Compound & Theory & Remark & Reaction enthalpy at 298 K [eV] \\
\hline
the reaction 1/3 Ru3(CO)12(g) + 4 N2O(g) → Ru(s) + 4 CO2(g) + 4 N2(g) & ωB97M-V with measured sublimation enthalpies & this method missed its lab check & -13.88 \\
reaction 2 MoOF4(g) + 3 HCHO(g) → Mo(s) + MoO2F2(g) + 3 CO(g) + 6 HF(g) & CCSD(T) with measured sublimation enthalpies & - & -0.21 \\
the reaction Rh(C2H4)2Cp(g) + 9/2 N2H4(g) → Rh(s) + 9 HCN(g) + 11 H2(g) & ωB97M(2) with measured sublimation enthalpies & the same calculation in ωB97M-V missed its lab check & 6.13 \\